First-principles data

Within r2SCAN+rVV10, the (100) surface of BaSnSb2 (I4/mcm) is found to have a work function of 4.5 eV.

ordered Mg<sub>0.75</sub>Zn<sub>0.25</sub>In<sub>2</sub>S<sub>4</sub> (P2/m, No. 10) was studied in a fit to the RPA's screening (on r2SCAN's bands), where its screening parameter μ equals 1.25 Å⁻¹.

Ho<sub>2</sub>PtGe<sub>6</sub> (holmium platinum germanide) (Cmce, No. 64) was studied in r2SCAN, where its bulk modulus K equals 103 GPa.

The (110) surface of BaCuGa (C2/m) was studied in r2SCAN, where its work function equals 2.1 eV.

BaSr3Be4F16 (Pm) was studied in r2SCAN, where its mean atomic volume equals 12 Å³/atom.

Within r2SCAN, Ni<sub>9</sub>Au<sub>2</sub>O<sub>13</sub> (nickel gold oxide) (Pm, No. 6) (remark: the magnetic order is undecided) is found to have a maximum local magnetic moment of 1.58 Bohr magnetons, a saturation magnetization of 0.03 T, an abs((N_↑ − N_↓)/(N_↑ + N_↓)) at E<sub>F</sub> of 37 % and an energy of the lowest non-ferromagnetic order relative to the ferromagnetic state of -82 meV per magnetic atom.

Within r2SCAN, a (100)-oriented surface of ScFeGe<sub>2</sub> (scandium iron germanide) (Pbam, No. 55) is found to have a γ<sub>surf</sub> of 1.3 J/m².

Ni<sub>6</sub>V<sub>2</sub>W<sub>2</sub>O<sub>17</sub> (nickel vanadium tungsten oxide) (R32, No. 155) was studied in r2SCAN+U+rVV10 (remark: the magnetic order is undecided), where its maximum local magnetic moment equals 1.69 Bohr magnetons, its saturation magnetization equals 0.15 T and its energy of the lowest non-ferromagnetic order relative to the ferromagnetic state equals -2 meV per magnetic atom.

Within r2SCAN, the Lu-Mg-Cu compound LuMgCu (P-62m, No. 189) is found to have a net spin moment of 0.0 μ_B/atom.

Ca<sub>8</sub>GeHf<sub>3</sub>O<sub>16</sub>(110) surface (P2<sub>1</sub>/m, No. 11) was studied in r2SCAN, where its γ<sub>surf</sub> equals 1.1 J/m².

C<sub>6</sub>Hf<sub>3</sub>Sb<sub>4</sub>Sn<sub>2</sub>Ti<sub>6</sub>(0001) surface (P-31m, No. 162) was studied in r2SCAN (remark: on (0001), O next to Sn, H to Sb), where its E<sub>a</sub>(H<sub>2</sub>O(g) dissociative adsorption, r2SCAN) equals 1.52 eV, its dissociation barrier of adsorbed H<sub>2</sub>O (r2SCAN) equals 1.63 eV, its transition-state energy E<sub>TS</sub> for dissociative adsorption of H<sub>2</sub>O (r²SCAN) equals 1.52 eV and its E<sub>ads</sub>(dissociated H<sub>2</sub>O, adjacent fragments, r2SCAN) equals 1.20 eV.

CuScS2 (P3m1) was studied in r2SCAN, where its net spin moment equals 0.0 μ_B/atom.

Within r2SCAN+U, V7SiO20 (P-1) is found to have an enthalpy of formation of -2.3 eV atom⁻¹.

Ti3WGe4Sb2Te2 (P4mm) was studied in r2SCAN, where its bulk modulus K equals 110 GPa.

B<sub>4</sub>Cd<sub>3</sub>O<sub>9</sub> (Cmm2, No. 35) was studied in HSE06, where its calculated direct gap E<sub>g</sub>^dir equals 4.46 eV, its calculated electronic band gap E<sub>g</sub> with SOC included equals 4.26 eV, its crystallographic density D<sub>x</sub> equals 5.92 g cm⁻³ and its signed distance to the hull of all other phases (positive above) equals 128 meV/atom.

Within r2SCAN, Cs<sub>2</sub>Sc<sub>9</sub>Te<sub>12</sub> (cesium scandium telluride) (P-31m, No. 162) is found to have a mean atomic volume of 32 Å³/atom.

NO<sub>3</sub>Rb<sub>2</sub>SrTa (Pc, No. 7) was studied in an estimate of Ce³⁺'s light (r2SCAN+U ΔSCF and a learned potential's force constants, scaled to measurement), where its estimated E<sub>em</sub> (Ce³⁺, 5d→4f) equals 1.86 eV.

Within r2SCAN, Na<sub>12</sub>O<sub>17</sub>V<sub>4</sub> (Pm, No. 6) is found to have an elastic shear modulus of 18 GPa and a Young's modulus E of 47 GPa.

Within r2SCAN, a (22-1)-oriented surface of Mn-Ni compound MnNi<sub>2</sub> (C2/m, No. 12) is found to have a work function of 4.7 eV.

Within r2SCAN, BaY<sub>2</sub>Te<sub>4</sub> (barium yttrium telluride) (Pnma, No. 62) is found to have a r2SCAN high-frequency relative permittivity of 7.51.

Sn2(OH)Cl2F3 (P1) (scheme: MBD-FI, parts: layers) was studied in HSE06+MBD-FI (on r2SCAN+rVV10's structures), where its E<sub>exf</sub> (HSE06+MBD-FI) equals 28.4 meV Å⁻².

Within r2SCAN, without spin-orbit coupling, over all directions, AgGaO<sub>5</sub>ScY (P31m, No. 157) is found to have an electron effective mass m* of 0.50 m₀.

Within HSE06, AlCuO<sub>6</sub>Si<sub>2</sub> (C2/c, No. 15) is found to have a calculated direct gap E<sub>g</sub>^dir of 3.86 eV.

Li<sub>9</sub>CuIn<sub>4</sub>F<sub>24</sub> (lithium copper indium fluoride) (R-3, No. 148) was studied in HSE06+D3, where its mean atomic volume equals 11 Å³/atom.